Computed values

Q: What does PBEsol give for Si: silicon with 1 C, 2 O and 1 H added, and 1 Si removed, structure 57a550?
A: The energy from the start is 0.05 eV.